Compound & Symmetry & Case & Theory & Result \\
\hline
Sc₆ZnAl₅ & Cmmm & neutral interstitial nitrogen atom, calculated in a cell of 36 atoms & HISS & DOS within ~0.4 eV of EF 0.316 states/eV per atom \\
(100) Pb₅SSe₃Te surface & I4mm & 6.5-Å-thick slab & HSE06 hybrid DFT & calculated bandgap 0.99 eV \\